Simulation summary

Crystal & Symmetry & System & Theory & Remark & Result \\
\hline
carbon (C) & #227 & tensile loading in the [210] direction, uniaxial stress state & r2SCAN & past the first instability in r2SCAN & volume change (at 20% tensile strain) 18.1 %; volume change (at 22.5% tensile strain) 20.5 %; volume change (at 25% tensile strain) 22.8 %; volume change (at 27.5% tensile strain) 25.1 %; volume change (at 30% tensile strain) 27.3 % \\
boron nitride (BN) & #216 & Cd_B at the (111) CTB, rotational twin, charge state -1 & PBEsol on r²SCAN geometries & not checked against measurements & segregation energy (on the site nearest the fault plane, negative if bound, from the side of the polar fault on which the guest's energy is lower) -0.201 eV; segregation energy (on the lowest site near the fault, negative if bound, from the side of the polar fault on which the guest's energy is lower) -0.276 eV \\
monoclinic HfO2 & P21/c & interstitial Cu, charge 0, spin 1/2, about C1 symmetry, nucleus: O with 1 Cu at 1.96 Å and 3 Hf at 2.11 to 2.16 Å, 1.96 Å from the atom with the most spin & HSE06 & this charge is never the stable one & isotropic ¹⁷O hyperfine coupling a -27.8 MHz; axial ¹⁷O hyperfine coupling b (A∥ = a + 2b) -11.1 MHz; quadrupole coupling eQVzz/h of ¹⁷O -1.79 MHz; field-gradient asymmetry η 0.62; net spin on the atom (in its Voronoi cell) 0.067 electrons; net s spin on the atom (in its PAW sphere) 0.003 electrons \\
a-InGaZnO (In:Ga:Zn = 1:1:4) & - & H atom (of a hydroxyl; nearest O at 0.984 and 1.81 Å; its O has Zn at 2.20 Å (which has 6 O), In at 2.22 Å (5 O), Zn at 2.30 Å (4 O), In at 2.53 Å (5 O)) at interstitial H (charge -1; as a hydroxyl; nearest metals Zn at 2.2 Å, Zn at 2.7 Å, In at 2.7 Å, Zn at 2.7 Å and Zn at 2.8 Å) & HSE06 on r²SCAN geometries & such values missed their lab check, which had only other elements; a learned potential made the glass; it may ionize in a larger cell; metals trap two of the electrons, and in HSE06 such forms are almost never as stable as charge +1 & quadrupole coupling C_Q of ²H 0.244 MHz; field-gradient asymmetry η 0.03 \\